Task: estimate the G0W0@ωB97X-D3(BJ)//ωB97X-D3(BJ) result for gaseous Te(OH)(OiPr) (name: hydroxo(isopropoxo)tellurium) (remark: not checked against measurements).
Answer: negative of the energy of occupied level 14 relative to vacuum, counted from the highest, degenerate levels grouped 19.1 eV, negative of the energy of occupied level 15 relative to vacuum, counted from the highest, degenerate levels grouped 20.3 eV, negative of the energy of occupied level 16 relative to vacuum, counted from the highest, degenerate levels grouped 22.5 eV, negative of the energy of occupied level 17 relative to vacuum, counted from the highest, degenerate levels grouped 24.6 eV and negative of the energy of occupied level 18 relative to vacuum, counted from the highest, degenerate levels grouped 30.8 eV